Simulation summary

Cd4Hg4S7Se [Pm] / RPBE / formation energy: -0.58 eV per atom
Pb2GaVO6 [Pmm2] / DFT-PBEsol / formation energy: -1.83 eV per atom
VNbTaN3 [P-6m2, #187], P-6m2 ordering, 14% unlike pairs / LAK (remark: doubtful: it includes the strain energy of another functional's geometry) / formation energy: -1.22 eV per atom
Al4In4NP7 [Cm, #8] / LAK (remark: doubtful: it includes the strain energy of another functional's geometry) / formation energy: -0.53 eV per atom